{"compound": "O3PbZn2", "space_group": "Immm, orthorhombic", "method": "hybrid DFT (HSE06)", "calculated band gap [eV]": 2.74}
{"compound": "GaN5Sc4", "space_group": "I-4m2, tetragonal", "method": "DFT (PBEsol)", "remark": "doubtful", "mean electron mass [m_e]": 0.93}